Calculated properties

Task: estimate the GGA-PBE result for t-ZrO₂ (+0.5% uniaxial strain along [001]) (remark: doubtful).
Answer: hole mass (harmonic mean over directions) 1.557 m_e

Q: What does GGA-PBE give for Cd₂Zn₃Se₄Te (space group Imm2, orthorhombic)?
A: The mean electron mass is 0.06 m_e.

Q: What does DFT-LDA give for C16 Zr₂Ni?
A: The density of states within about 0.2 eV of the Fermi level is 1.098 states/eV per atom.

Q: What does GW (G0W0 from PBEsol) give for ZrSiO₄ (space group Cmmm, orthorhombic)?
A: The calculated band gap is 3.29 eV.
Experimentally, ZrSiO4 (body-centred tetragonal, I41/amd) has a band gap of 6.5 eV (approximate).